Calculated properties

In atom occupying an Ru site in amorphous Ru80P20, site-averaged by RPBE on r²SCAN geometries (remark: not checked against measurements; a learned potential made the glass; sites were chosen for an easy hop of the host's atom) → E_bind to an adjacent Ru vacancy (> 0 for attraction) 0.51 eV
Au atom occupying an Ru site in amorphous Ru50Zr50, site-averaged by r2SCAN (remark: not checked against measurements; a learned potential made the glass; sites were chosen for an easy hop of the host's atom) → E_bind to an adjacent Ru vacancy (> 0 for attraction) 0.07 eV, hopping barrier to a neighbouring vacant Ru site 0.84 eV
Pt atom occupying an Ru site in amorphous Ru46W28N26, site-averaged by PBEsol on r²SCAN geometries (remark: not checked against measurements; a learned potential made the glass; only 1 site gave a value; sites were chosen for an easy hop of the host's atom) → E_bind to an adjacent Ru vacancy (> 0 for attraction) 0.14 eV